Simulation summary

1. Nb₃Ru (#225), external pressure of 10 GPa: AM05 theoretical band gap 0.0 eV
2. Sc₃Ru₂Pt (#123): r2SCAN+rVV10 density of states within about 0.2 eV of the Fermi level 0.389 states/eV per atom
3. SrCrF₆ (#148): DFT (PBEsol) (remark: doubtful: it relaxed to a cell whose proportions differ from the given one's by over 8%) density of states within about 0.2 eV of the Fermi level 0.982 states/eV per atom, spin polarisation near the Fermi level 100 %, largest spin moment on one atom 1.687 μB
4. KBiF₆ (#149): HISS theoretical smallest direct gap 7.152 eV